Simulation summary

formula & symmetry & functional & anisotropy constant K [MJ/m³] & MAE [meV per magnetic atom] \\
\hline
BaFeAsO & P4/nmm & r2SCAN with spin–orbit coupling & 0.46 & 0.26 \\